r²SCAN ΔSCF on r²SCAN+rVV10 geometries gives a Hf atom (in Cl3Hf; bonded to 3 Cl, and to 2 O of the surface) of the adsorbed product of the step O-H* + HfCl4 → O-HfCl3* + HCl on amorphous HfO2 with 6.7 OH per nm² (coverage 0.84 per nm²) (remark: its lab check passed, but had no case like this; one small patch, and a learned potential made the glass; its calibration, in a metal, may not carry over; the product may have lower forms; less sure for a transition metal in a compound) a Hf 4f7/2 core-electron binding energy (CEBE) from the adsorbate-free substrate's vacuum level on a scale anchored to one measured line of 21.22 eV.